Simulation summary

With RPBE//rev-vdW-DF2, we obtain for CHNH* dissociation to CNH* + H* over ε-TaN(101̄1) with N termination an activation barrier from the adsorbed reactant of 1.66 eV.
With PBE0-D3(BJ), we obtain for gaseous NbI4 a Nb-I distance (centre to ligand) of 2.613 Å, an intrinsic atomic orbital charge on the central Nb of 0.74 e and a Bader charge on the central Nb of 1.60 e.
Calculations on the reaction O-H* + HfI4 → O-HfI3* + HI at a full inhibitor layer of ethanol (bound by EtOH + OH* → C2H5O* + H2O; 5.9 per nm²) on a-HfO₂ (6.7 OH/nm²) (lateral cell area 1.19 nm², under 10 Pa of gas) with transition-state theory on ωB97M-V//r2SCAN+rVV10 (remark: not checked against measurements; a lower path may exist; an unconfirmed saddle; one patch of a glass that a learned potential made; the separated products may be too high; with estimated vibrations) yield a log10 of the net rate per site in s⁻¹, ignoring competing reactions (150 °C) of 3.7, a log10 of the net rate per site in s⁻¹, ignoring competing reactions (250 °C) of 2.8 and a log10 of the net rate per site in s⁻¹, ignoring competing reactions (350 °C) of 2.1.
With r2SCAN+rVV10, we obtain for SiCl₄ on Ge(110) whose top Ge atoms each carry one H (molecular adsorption, coverage 0.74 nm⁻²) a net Bader charge on the adsorbate of -0.01 e and a vacuum level shift on adsorption of -0.03 eV.
Calculations on an extra N atom in amorphous W2N (mean over cells, at the most stable site) with r2SCAN meta-GGA (remark: a learned potential made the glass) yield a distance from N to the nearest host atom of 2.07 Å and a coordination number of N of 5.
With harmonic transition-state theory on optB88-vdW//rev-vdW-DF2, we obtain for the reaction WCl₆* + Al* → WCl₅* + AlCl* on the W(110) surface (remark: the same calculation in rev-vdW-DF2 missed its lab check on barriers; a lower minimum lies just before the saddle; the saddle is mainly another motion than the bond's breaking; further bonds break past the saddle) a log10 of the forward rate constant in s⁻¹ (200 °C, per site at unit coverages) of 13.0, a log10 of the forward rate constant in s⁻¹ (300 °C, per site at unit coverages) of 13.0 and a log10 of the forward rate constant in s⁻¹ (400 °C, per site at unit coverages) of 12.9.
With LAK on r2SCAN geometries, we obtain for an O atom (bonded to 2 In, 1 Ga and 1 Zn at 1.93 to 2.22 Å) in amorphous In-Ga-Zn oxide (In:Ga:Zn = 2:2:1) (defect-free, quenched sample 4) (remark: such values missed their lab check; a learned potential made the glass) a quadrupole coupling C_Q of ¹⁷O of 2.90 MHz.
Calculations on the reaction Al-O + HF → Al-F + H-O of one molecule with one Al-O bond in glassy Al₂SiO₅ (at one 1.72 Å bond selected for a low transition-state energy, attacked Al coordinated by 4 O, leaving O by 1 Si and 1 Al, Al–O–Si angle 156°) with r2SCAN+rVV10 (remark: a learned potential made the glass; other bonds change too; the molecule splits at another bond first; the attacked bond doesn't fully break) yield a zero-point correction to the reaction energy (from the free gas and the empty glass) of 0.09 eV.
Calculations on a Zn atom (bonded to 4 O; 2.37 Å from the defect) at interstitial H (charge -1; as a hydroxyl; nearest metals Zn at 2.4 Å, Zn at 2.4 Å, Ga at 2.7 Å, In at 3.0 Å and Zn at 3.4 Å) in InGaZnO₄ (amorphous, low density, 5.24 g/cm³) with HSE06 on r2SCAN geometries (remark: such values missed their lab check; a learned potential made the glass; metals trap two of the electrons, and in HSE06 such forms are almost never as stable as charge +1; includes a lasting rearrangement of the glass) yield a quadrupole coupling C_Q of ⁶⁷Zn of 14.6 MHz.
With PBE0-D3(BJ)//ωB97X-D3(BJ), we obtain for the Fe(CO)(NO)⁻ + NO channel of dissociative attachment to Fe(CO)(NO)₂ in the gas phase (remark: not checked against measurements) a thermochemical threshold energy at 0 K of 0.85 eV.
Calculations on the surface reaction between Al(CH₃)₂* and MoCl₄* giving Al(CH₃)₂Cl* and MoCl₃* on molybdenum (110) with r2SCAN+rVV10//rev-vdW-DF2 (remark: this method puts whole depositions too far uphill) yield a reaction energy (each species adsorbed separately) of 0.66 eV.
Calculations on a short-circuited TiN(111)/Hf₀.₅Zr₀.₅O₂(001)/TiN(111) capacitor with a polar Pca2_1 film and Ti-terminated electrodes (8 cation planes thick, ordered alloy, rock-salt TiN strained to fit the film, abrupt single-domain model, polarization counted from cubic fluorite, with Ti in place of all the outermost cations at its top interface, polarized away from the top interface) with PBEsol on r2SCAN+rVV10 geometries (remark: the same calculation in HSE06 missed its lab check; the film became distorted at an interface) yield an electron barrier (interface that the polarization points away from) of 1.11 eV, an electron barrier (interface that the polarization points toward) of 0.40 eV, a hole barrier (interface that the polarization points away from) of 2.90 eV and a hole barrier (interface that the polarization points toward) of 3.61 eV.